c-In2O3, Li_i, defects of charge +1 at 1 × 10²⁰ cm⁻³, no scattering by free electrons or holes
functional: r2SCAN + T-matrix and Boltzmann transport
remark: this method missed its lab check on dopants that give free carriers; the defect's scattering is probably a little low
300 K lattice thermal conductivity with phonon MFPs boundary-limited to 20 nm: 3.58 W m-1 K-1
300 K lattice thermal conductivity with phonon MFPs boundary-limited to 100 nm: 5.95 W m-1 K-1
300 K lattice thermal conductivity with phonon MFPs boundary-limited to 1000 nm: 10.1 W m-1 K-1